First-principles data

- ordered In0.5Ga0.5S0.25Se0.75 [P3m1], (0001) plane strained biaxially by +2%, remaining dimensions unchanged: PET-MAD-S 1.6+D3(BJ) (machine-learned potential) frequency of the lowest Γ-point optical mode (negative values denote imaginary frequencies) 18.84 cm⁻¹
- ordered Cd0.5Zn0.5S0.5Se0.5 [P3m1], at a pressure of 2 GPa: PET-OMAD-S (machine-learned potential) frequency of the lowest Γ-point optical mode (negative values denote imaginary frequencies) 31.42 cm⁻¹